DFT results

Task: estimate the DFT-r2SCAN result for Rb5Ti8O18 (space group Pm).
Answer: shear modulus 36 GPa and Young's modulus 95 GPa

Task: estimate the r2SCAN+rVV10 result for NaNi7Bi (space group P4/nmm).
Answer: shear modulus 33 GPa and Young's modulus 83 GPa

Task: estimate the DFT-r2SCAN result for TbMg2 (space group P63/mmc).
Answer: shear modulus 25 GPa and Young's modulus 63 GPa

Task: estimate the DFT-r2SCAN result for O5 V2 (space group P4/nmm).
Answer: shear modulus 32 GPa and Young's modulus 81 GPa

Q: What does DFT-r2SCAN give for Ge1 Hf1 Pt5 (space group P4/mmm)?
A: The shear modulus is 86 GPa and the Young's modulus is 230 GPa.

Q: What does r2SCAN+U give for Mn1 O12 P3 Ta1 (space group R3̄)?
A: The shear modulus is 53 GPa and the Young's modulus is 124 GPa.

Q: What does DFT-r2SCAN give for ZnAlCrS4 (space group Imma)?
A: The shear modulus is 50 GPa and the Young's modulus is 127 GPa.

Task: estimate the r2SCAN+rVV10 result for Bi1 Pb2 Te4 Tl1 (space group P4/mmm).
Answer: shear modulus 23 GPa and Young's modulus 59 GPa

Task: estimate the DFT-r2SCAN result for KHf4Nb2N9 (space group P2/m).
Answer: shear modulus 90 GPa and Young's modulus 225 GPa

Task: estimate the DFT-r2SCAN result for Ga1 Ge3 Ru4 (space group Im3̄m).
Answer: shear modulus 75 GPa and Young's modulus 203 GPa

Q: What does DFT-r2SCAN give for La6 Pt4 Sn3 (space group I4/mcm)?
A: The shear modulus is 25 GPa and the Young's modulus is 65 GPa.

Q: What does DFT-PBEsol give for Y3RhSb3 (space group P3m1)?
A: The shear modulus is 37 GPa and the Young's modulus is 96 GPa.

Q: What does r2SCAN+rVV10 give for NiRuTe4 (space group P21/c)?
A: The shear modulus is 63 GPa and the Young's modulus is 151 GPa.

Task: estimate the DFT-r2SCAN result for UOCl4 (space group I4/m).
Answer: shear modulus 9 GPa and Young's modulus 23 GPa

Task: estimate the DFT-r2SCAN result for Ni1 S8 W4 (space group P2₁/m).
Answer: shear modulus 35 GPa and Young's modulus 86 GPa

Q: What does DFT-r2SCAN give for Ba12 O20 Sr1 (space group I4mm)?
A: The shear modulus is 38 GPa and the Young's modulus is 98 GPa.